DFT results

Cu2Au6Al (space group No. 69) by r2SCAN → reflectivity (450 nm) 51 %, reflectivity (550 nm) 61 %, reflectivity (633 nm) 82 %, reflectivity (650 nm) 84 %